Calculated properties

monoclinic Ba<sub>6</sub>PtS<sub>5</sub> (C2/m), neutral Ba interstitial, calculated in a cell of 36 atoms; HSE06; calculated widest gap near the Fermi level: 2.894 eV; calculated gap between filled and empty levels: 0.000 eV
hexagonal Ti<sub>5</sub>Co (10-10) (P6<sub>3</sub>/mmc), 4.7 Å thick; r2SCAN; work function: 3.88 eV
monoclinic NbMoS<sub>2</sub>Se<sub>2</sub> (Cm), two-dimensional crystal, 1-layer; rVV10; density of states within about 0.2 eV of the Fermi level: 0.625 states/eV per atom
tetragonal Hf<sub>3</sub>Fe<sub>2</sub>In (110) (P4/mmm), 12.9 Å thick; r2SCAN; surface energy: 1.91 J/m2
tetragonal LaYAl<sub>2</sub> (110) (P4/mmm), 15.5 Å thick; r²SCAN+rVV10; density of states within about 0.2 eV of the Fermi level: 0.444 states/eV per atom
rhombohedral KScTl<sub>2</sub>I<sub>6</sub> (R3), neutral Tl interstitial, calculated in a cell of 30 atoms; r2SCAN; largest shift of a host atom: 0.651 Å
rhombohedral BaNiGe<sub>2</sub> (11-20) (R-3m), 4.1 Å thick; r2SCAN; surface energy: 0.78 J/m2
tetragonal Ti<sub>6</sub>ZnSn (P4/mmm); HSE06 (remark: doubtful: it includes the strain energy of another functional's geometry); energy of mixing from Ti3Sn and Ti3Zn in the Pm-3m structure: 2.139 meV/atom
orthorhombic Ru<sub>3</sub>Ga<sub>2</sub>Al (010) (Cmmm), 6.3 Å thick; PBEsol; density of states within about 0.2 eV of the Fermi level: 1.039 states/eV per atom
hexagonal LaAuSn (P6<sub>3</sub>mc); SevenNet-l3i5 (machine-learned potential); energy of formation: -0.88 eV/atom
rhombohedral Y<sub>4</sub>RuCu<sub>2</sub>Zn (R-3m); r2SCAN; density of states within about 0.4 eV of the Fermi level: 0.628 states/eV per atom
tetragonal La<sub>2</sub>Au<sub>3</sub>CuAl<sub>4</sub> (P-4m2); SevenNet-0 (machine-learned potential); volume: 20.5 Å³/atom